Calculated properties

| Crystal | Space group | System | Theory | Remark | Result |
|---|---|---|---|---|---|
| cubic BAs | - | Co at an interstitial site, charge state +1, 2 unpaired electrons, free-carrier scattering neglected, defect concentration 1 × 10²⁰ cm⁻³ | r²SCAN + T-matrix and Boltzmann transport | this method missed its lab check on dopants that give free carriers; leaves out scattering by the defect's spin or reorientation | lattice thermal conductivity at 300 K (with only the defect's force-constant change, as if it had no mass) 188 W/(m K) |
| Al2O3 film on the Si(001) substrate | - | O atom (bonded to 1 Si at 1.61 Å and 1 Al at 1.76 Å with an angle of 131°; 3.0 Å from the defect's centre; 0.2 Å into the amorphous Al2O3 from the interface) at a Si dangling bond (backed by two Si and one O) with P in place of the Si (charge -1; spin moment 1 μB; 0.8 Å into the Si from the interface) in a stack | HSE | one small model of the interface; includes a wider rearrangement of the stack | intrinsic-atomic-orbital (IAO) charge of O (ground state) -0.93 e |
| Cl_O in low-density a-InGaZnO4 (5.24 g/cm³) | - | O site originally coordinated by Ga (1.82 Å), Zn (1.90 Å) and In (2.11 Å) | HSE | a learned potential made the glass; not checked against measurements; one site in one model | Fermi level, counted upwards from the conduction band minimum, at which the ion takes two electrons and parts into a neutral O vacancy and a distant ion (charge +1) -0.12 eV |
| bare θ-TaN(0001), ending in Ta | - | Ru atom (bonded to 3 Ta of the surface) of reacted RuO4 (split into Ru (on Ta) and 4 × O (on Ta)), coverage = 1.12/nm2 | RPBE ΔSCF on r²SCAN+rVV10 geometries | its lab check passed, but had no case like this; the surface is metastable, as it has a lower form; its calibration, in a metal, may not carry over; other products may be lower; less sure for a transition metal in a compound | core-level Ru 3d5/2 binding energy (from the Fermi level, calibrated to one measured line) 279.11 eV |
| diamond cubic Si | Fd-3m | Co at an interstitial site, defect charge 0, electron spin 1/2, symmetry close to trigonal D3d | r²SCAN on HSE06 geometries | not HSE06's ground state | net spin on all the Co atoms 1.16 electrons; net spin on all the Si atoms -0.16 electrons |
| o-HfO2 | Pca2_1 | Ta atom occupying a Hf lattice site, charge -2, spin 1/2, about C1 symmetry, nucleus: Ta with 6 O at 2.06 to 2.37 Å, part of the defect and with the most spin | HSE | transition-metal guests' couplings missed their lab check; this charge is never the stable one; the electron may be partly the host's own; the orbital term is left out, and may be large; the isotropic part lacks core polarization; in a test radical the isotropic part was over 25% off the all-electron value | axial ¹⁸¹Ta hyperfine coupling b (A∥ = a + 2b) 46.6 MHz |
| added Zn atom in a-Y2O3 | - | εF = Eg/2, referenced to the VBM | PBEsol on r²SCAN geometries | not checked against measurements; a learned potential made the glass | most stable charge state 2 e |
| bixbyite In2O3 | Ia-3 | Al on In's site next to N on O's site, charge 0, C1 symmetry, local vibrational mode: the 2nd highest of 3, in a phonon gap | PBEsol at r²SCAN's lattice | its lab check passed, but had no case like this | harmonic wavenumber 269 cm-1 |
| 4H-SiC | P63mc | interstitial Ir, 4H polytype, charge +2, spin 1/2, about Cs symmetry, nucleus: Ir with 6 C at 2.17 to 2.36 Å and 5 Si at 2.18 to 2.63 Å, part of the defect and with the most spin | DD-PBE0 on HSE06 geometries | this charge is never the stable one; sensitive to the k-mesh | net spin on the atom (in its Voronoi cell) 0.439 electrons |
| a-InGaO (In:Ga = 3:1) | - | In atom (bonded to 5 O at 2.02 to 2.24 Å), undefected host, quenched structure no. 6 | HSE06 on r²SCAN geometries | such values missed their lab check, which had only other elements; a learned potential made the glass | quadrupole coupling C_Q of ¹¹⁵In 322 MHz |
| a-InGaZnO (In:Ga:Zn = 2:3:1) | - | O atom (neighbours Ga at 1.86 Å (which has 4 O), Ga at 1.95 Å (5 O), In at 2.13 Å (4 O); 3.25 Å from the defect) at an O vacancy holding one H (charge 0; as H on metal; the missing O was bonded to 2 In and 2 Ga; nearest metals Ga at 2.0 Å, Ga at 2.0 Å, In at 2.5 Å, In at 2.5 Å and In at 3.5 Å) | LAK on r²SCAN geometries | a learned potential made the glass; this form is never the stable one in HSE06 | net s spin on the atom (in its PAW sphere) 0.006 electrons; net p spin on the atom (in its PAW sphere) 0.048 electrons |
| a-InGaZnO (In:Ga:Zn = 2:1:1) | - | Ga atom (bonded to 4 O; to 5 O without the defect; 2.21 Å from the defect) at an O vacancy (charge +2; the missing O was bonded to 1 In and 2 Ga; nearest metals Ga at 1.7 Å, Ga at 2.2 Å, In at 2.3 Å, Zn at 3.1 Å and In at 3.3 Å) | HSE06 on r²SCAN geometries | such values missed their lab check; a learned potential made the glass; includes a lasting rearrangement of the glass; the sign means little, as η is near 1 | quadrupole coupling C_Q of ⁷¹Ga -14.3 MHz |
| charge-compensated Na-doped tetragonal ZrO2 (P42/nmc) with Na on 6.25% of cation sites and vacancies on 4.69% of O sites | - | zero pressure, one Zr30Na2O61 SQS | r²SCAN+rVV10 | - | density 5.830 g/cm³; effective polar phonon frequency 245 cm-1 |
| bare (100) face of Ta | - | recoil ejection of Ta from the surface, Ta at the very top of the surface launched straight out along the normal, 9×Ta-Ta bonds, A = 0.87 nm², T = 0 K | r²SCAN+rVV10 on r²SCAN geometries | the same calculation in r2SCAN missed its lab check on differences between elements' cohesive energies | frozen-atom removal energy (to take neutral Ta far away with every atom frozen) 9.34 eV |
| vacant O site near the interface of orthorhombic-phase HfO2(100) on amorphous SiO2 | - | interface 2, 5.7 Å deep in orthorhombic HfO2, Hf coordination 3 | HSE | one site in one model | net spin moment (charge state +1) 1 μB; shortest distance across the vacancy, Hf-Hf (charge state +1) 3.62 Å; largest Hirshfeld spin of one atom, on Hf (charge state +1) 0.28 μB |
| Rh(EtCp)(chd) adsorbed on Rh(211) precovered with 7.9 O per nm² | - | 1.78 nm² cell, chd: 1,3-cyclohexadiene | r²SCAN+rVV10//rev-vdW-DF2 | the same calculation in rev-vdW-DF2 missed its lab check on clean surfaces; the layer rearranges into a higher form than its reference, and a lower one may exist; an adsorbate's ring lies on the surface, and has nearly left its metal; the slab's lower magnetic state isn't used | adsorption energy (negative if bound) -1.94 eV; change in adsorption energy from the clean surface (positive if weaker) 2.30 eV |